DFT results

[r2SCAN+rVV10] amorphous SnGaZrOx (Sn:Ga:Zr = 73:21:6) (remark: a learned potential made the glass): mean Born effective charge of gallium = 3.15 e, mean Born effective charge of oxygen = -2.11 e, mean Born effective charge of tin = 4.16 e, mean Born effective charge of zirconium = 5.01 e
[r2SCAN+rVV10] amorphous GeAsSe (atomic ratio Ge:As:Se = 30:40:30) (remark: a learned potential made the glass): mean Born effective charge of arsenic = -0.13 e, mean Born effective charge of germanium = 1.91 e, mean Born effective charge of selenium = -1.73 e
[r2SCAN+rVV10] amorphous ZrLaOx (Zr:La = 90:10) (remark: a learned potential made the glass): mean Born effective charge of lanthanum = 4.37 e, mean Born effective charge of oxygen = -2.61 e, mean Born effective charge of zirconium = 5.17 e
[r2SCAN+rVV10] amorphous ZnAlGaMgOx (Zn:Al:Ga:Mg = 51:35:7:7) (remark: a learned potential made the glass): mean Born effective charge of aluminum = 2.68 e, mean Born effective charge of gallium = 2.83 e, mean Born effective charge of magnesium = 2.04 e, mean Born effective charge of oxygen = -1.92 e, mean Born effective charge of zinc = 2.04 e
[r2SCAN+rVV10] amorphous Ge–Sb–Te (7 at.% Ge, 35 at.% Sb and 58 at.% Te) (remark: a learned potential made the glass): mean Born effective charge of germanium = 2.19 e, mean Born effective charge of antimony = 3.48 e, mean Born effective charge of tellurium = -2.35 e
[r2SCAN+rVV10] amorphous tin indium gallium oxide (Sn0.52In0.26Ga0.22O1.76) (remark: a learned potential made the glass): mean Born effective charge of gallium = 3.05 e, mean Born effective charge of indium = 3.34 e, mean Born effective charge of oxygen = -2.08 e, mean Born effective charge of tin = 4.06 e
[r2SCAN+rVV10] amorphous Si55B45 oxynitride with 50% N (remark: a learned potential made the glass; the cells have voids): mean Born effective charge of boron = 2.09 e, mean Born effective charge of nitrogen = -2.09 e, mean Born effective charge of oxygen = -1.75 e, mean Born effective charge of silicon = 3.27 e
[r2SCAN+rVV10] amorphous Si0.176B0.147C0.676:H (32 at.% H, 2.359 g/cc) (remark: a learned potential made the glass): mean Born effective charge of boron = 1.17 e, mean Born effective charge of carbon = -0.85 e, mean Born effective charge of hydrogen = -0.03 e, mean Born effective charge of silicon = 2.34 e
[r2SCAN+rVV10] amorphous Hf50Zr29Y21 oxide (remark: a learned potential made the glass): mean Born effective charge of hafnium = 4.96 e, mean Born effective charge of oxygen = -2.51 e, mean Born effective charge of yttrium = 3.93 e, mean Born effective charge of zirconium = 5.04 e
[r2SCAN+rVV10] amorphous Si0.577N0.423:H (48 at.% H, 2.353 g/cc) (remark: a learned potential made the glass; the glass is under strong stress): mean Born effective charge of hydrogen = -0.48 e, mean Born effective charge of nitrogen = -2.55 e, mean Born effective charge of silicon = 2.63 e
[r2SCAN+rVV10] amorphous zirconium silicon oxide (Si/(Zr+Si) = 0.3) (remark: a learned potential made the glass): mean Born effective charge of oxygen = -2.28 e, mean Born effective charge of silicon = 3.56 e, mean Born effective charge of zirconium = 4.98 e
[r2SCAN+rVV10] amorphous SiAlOx (Si:Al = 83:17) (remark: a learned potential made the glass): mean Born effective charge of aluminum = 2.62 e, mean Born effective charge of oxygen = -1.61 e, mean Born effective charge of silicon = 3.18 e
[r2SCAN+rVV10] amorphous Si52B48 oxynitride with 21% N (remark: a learned potential made the glass): mean Born effective charge of boron = 2.07 e, mean Born effective charge of nitrogen = -1.85 e, mean Born effective charge of oxygen = -1.64 e, mean Born effective charge of silicon = 3.22 e
[r2SCAN+rVV10] amorphous Ga–Ge–Se (26 at.% Ga, 20 at.% Ge and 54 at.% Se) (remark: a learned potential made the glass): mean Born effective charge of gallium = 2.48 e, mean Born effective charge of germanium = 1.96 e, mean Born effective charge of selenium = -1.90 e
[r2SCAN+rVV10] amorphous Al-Hf-Zr-O-N (cation ratio Al:Hf:Zr = 76:13:11, N/(N+O) = 0.37) (remark: a learned potential made the glass): mean Born effective charge of aluminum = 2.76 e, mean Born effective charge of hafnium = 4.53 e, mean Born effective charge of nitrogen = -2.57 e, mean Born effective charge of oxygen = -2.17 e, mean Born effective charge of zirconium = 4.38 e
[r2SCAN+rVV10] amorphous SiAlBOx (Si:Al:B = 58:32:10) (remark: a learned potential made the glass): mean Born effective charge of aluminum = 2.70 e, mean Born effective charge of boron = 2.11 e, mean Born effective charge of oxygen = -1.63 e, mean Born effective charge of silicon = 3.18 e
[r2SCAN+rVV10] amorphous AlHfLaOx (Al:Hf:La = 54:25:21) (remark: a learned potential made the glass): mean Born effective charge of aluminum = 2.81 e, mean Born effective charge of hafnium = 4.63 e, mean Born effective charge of lanthanum = 4.07 e, mean Born effective charge of oxygen = -2.17 e
[r2SCAN+rVV10] amorphous AlPOx (Al:P = 79:21) (remark: a learned potential made the glass): mean Born effective charge of aluminum = 2.75 e, mean Born effective charge of oxygen = -1.71 e, mean Born effective charge of phosphorus = 3.54 e
[r2SCAN+rVV10] amorphous Ga–As–Se (30 at.% Ga, 21 at.% As and 49 at.% Se) (remark: a learned potential made the glass): mean Born effective charge of arsenic = 0.43 e, mean Born effective charge of gallium = 2.53 e, mean Born effective charge of selenium = -1.73 e
[r2SCAN+rVV10] amorphous Hf-Si-O-N (cation ratio Hf:Si = 88:12, N/(N+O) = 0.5) (remark: a learned potential made the glass): mean Born effective charge of hafnium = 4.91 e, mean Born effective charge of nitrogen = -3.23 e, mean Born effective charge of oxygen = -2.67 e, mean Born effective charge of silicon = 3.43 e
[r2SCAN+rVV10] amorphous TaAlOx (Ta:Al = 73:27) (remark: a learned potential made the glass): mean Born effective charge of aluminum = 3.26 e, mean Born effective charge of oxygen = -2.28 e, mean Born effective charge of tantalum = 5.75 e
[r2SCAN+rVV10] amorphous Zr-Si-La-O-N (cation ratio Zr:Si:La = 55:37:8, N/(N+O) = 0.21) (remark: a learned potential made the glass): mean Born effective charge of lanthanum = 4.35 e, mean Born effective charge of nitrogen = -2.76 e, mean Born effective charge of oxygen = -2.34 e, mean Born effective charge of silicon = 3.44 e, mean Born effective charge of zirconium = 4.88 e
[r2SCAN+rVV10] amorphous Nb39Hf33Zr28 oxide (remark: a learned potential made the glass): mean Born effective charge of hafnium = 5.23 e, mean Born effective charge of niobium = 5.93 e, mean Born effective charge of oxygen = -2.51 e, mean Born effective charge of zirconium = 5.35 e
[r2SCAN+rVV10] amorphous B44Si39Ca17 oxide (remark: a learned potential made the glass): mean Born effective charge of boron = 2.20 e, mean Born effective charge of calcium = 2.37 e, mean Born effective charge of oxygen = -1.62 e, mean Born effective charge of silicon = 3.20 e